Calculated properties

Crystal  Case  Method  Highest Hirshfeld atomic spin density on any F atom  Hirshfeld spin population of the diisopropylamide ligand
gaseous WF5(NiPr2)⁻  doublet, anion of: (diisopropylamido)pentafluorotungsten  ωB97X-D3(BJ)  0.05  0.03